DFT results

* reduced-density amorphous InGaZnO4 (ρ = 5.24 g cm⁻³), O atom (of a hydroxyl; neighbours Zn at 2.03 Å (which has 4 O), Zn at 2.08 Å (4 O), Zn at 2.10 Å (4 O); H at 0.966 Å; 0.97 Å from the defect) at interstitial H (charge +1; as a hydroxyl; nearest metals Zn at 2.7 Å, Zn at 2.7 Å, Zn at 2.7 Å, Zn at 3.5 Å and In at 3.8 Å), smeared by 1 eV, energy axis anchored to the peak position measured for ZnO: LAK with a full core hole on r²SCAN geometries (remark: such values missed their lab check; a learned potential made the glass) O K-edge absorption onset at a cross section of 0.25 Mb 533.40 eV, spectral centroid Ec of the oxygen K-edge absorption in the range 528 to 548 eV 539.24 eV, O K-edge NEXAFS peak position (1st of 3) 536.3 eV, position of the 2nd of 3 oxygen K-edge absorption peaks 541.9 eV, oxygen K-edge NEXAFS peak position (3rd peak out of 3) 544.5 eV
* a-InZnO (In:Zn = 1:2), O atom (neighbours Zn at 1.90 Å (which has 4 O), Zn at 1.94 Å (4 O), Zn at 1.98 Å (4 O), Zn at 1.98 Å (4 O)), no defects, quench #5, broadening = 1 eV, energy calibrated to expt. ZnO peak: LAK with a full core hole on r²SCAN geometries (remark: such values missed their lab check; a learned potential made the glass) O K-edge absorption onset at a cross section of 0.25 Mb 532.20 eV, spectral centroid Ec of the oxygen K-edge absorption in the range 528 to 548 eV 538.54 eV, energy of the absorption maximum in the single-peaked O K-edge spectrum 536.9 eV